DFT results

cobalt disilicide (Fm-3m), random distribution of interstitial carbon, 2.9 defects/100 lattice sites, MLIP-chosen starting site by LDA on PBEsol geometries (remark: the interstitials may not be on their most stable site; not fully relaxed) => change in energy per interstitial if begun instead near sites of Co, with those atoms pushed between the sites -0.23 eV, energy change per interstitial when started instead from the DFT-search site -0.09 eV